GGA-PBEsol predicts that O₈Ti₃W in Cm (-2.4% equibiaxial strain in (001)) has a computed band gap of 0.00 eV.

SCAN predicts that Al₃As₂P in I4̄m2 (ε_[001] = +3.6%, uniaxial) has a computed band gap of 1.62 eV.

GGA-PBE predicts that GeN₈Si₂Sn₃ in Pm (remark: doubtful) has a hole mass (harmonic mean over directions) of 2.768 m_e.

PBE0@PBE predicts that Ge₃Si₁₃ in Cm (ε_[100] = +2%, uniaxial) has a computed smallest direct gap of 1.749 eV.

MACE-MPA-0 (machine-learned potential) gives Ba2CdTeS6 in I4/m (at 4.5 GPa) a volume of 25.2 Å³/atom.

r2SCAN+rVV10 gives GeSc₂Te₄ in R3m a density of states within about 0.2 eV of the Fermi level of 0.189 states/eV per atom.

PBE+D3 gives magnesium silicon arsenide (MgSiAs₂) in Pna2₁ a hole mass (harmonic mean over directions) of 0.273 m_e.

GGA-PBEsol predicts that AlTaW in P6̄m2 has a volume of 16.6 Å³/atom.

MACE-MPA-0+D3(BJ) (machine-learned potential) predicts that alpha-potassium hydrogen fluoride (ε_[110] = -0.75%, uniaxial) has an energy relative to the unstrained cell of 0.148 meV/atom and a uniaxial stress, positive in tension of -0.456 GPa.

GLLB-SC predicts that Ba2SrSi6N2O12 in P3 (at 12 GPa) has a mean electron effective mass of 0.54 m_e.

DFT-LDA predicts that Ge₃Si in P3m1 has a formation energy of 0.01 eV/atom.

r²SCAN predicts that ω-zirconium in P6/mmm (remark: without LO-TO splitting) has a highest zone-center phonon frequency of 157 cm-1.

PET-OMat-S+D3(BJ) (machine-learned potential) predicts that S₄SnV in P3m1 has a volume of 19.9 Å³/atom.

PET-OMAD-S (machine-learned potential) gives titania (TiO₂) in P3₂21 (+1.6% equibiaxial strain in (0001)) (remark: without LO-TO splitting) a highest zone-center phonon frequency of 956 cm-1. When unstrained TiO2 (rutile, P42/mnm) is measured, the highest zone-centre phonon is 24.78 THz, or 826.6 cm⁻¹ (B2g mode, Raman scattering).

GGA-PBE predicts that CuNi in Cmmm has a density of 8.875 g/cm³, a mean distance to the nearest neighbour of 2.462 Å, a lattice constant a of 2.616 Å, a lattice constant b of 4.172 Å, a lattice constant c of 4.190 Å and a mean distance from the Ni site to its 10 nearest neighbours of 2.496 Å.

GGA-PBE gives Zr3MoSi4 in Pm a formation energy of -0.72 eV/atom.